{"formula": "Si vacancy (V_Si) near the SiO2/4H-SiC(1-100) interface", "case": "1.0 Å into the 4H-SiC from interface 1, at a site bonded to 3 C + 1 O", "xc": "HSE06", "remark": "one site in one model; the defect moves or rebonds away from this site", "net spin magnetic moment in charge state +2 [μ_B]": 0.00, "shortest C-C distance across the vacancy in charge state +2 [Å]": 1.33}